{"compound": "nitrogen interstitial (N_i) in the vicinity of the Si(001)–SiO₂ interface (structural model 2)", "system": "1.3 Å deep in the Si from interface 1, bonds to 3 Si at charge +1 vs. 3 Si at charge -1", "method": "TASK", "remark": "one site in one model; a metastable level in HSE06; includes a wider rearrangement of the stack; the defect moves or rebonds away from this site; the same calculation in HSE06 missed its lab check", "transition level above valence band of Si (+1/0) [eV]": 0.54, "transition level above valence band of Si (0/-1) [eV]": 0.52}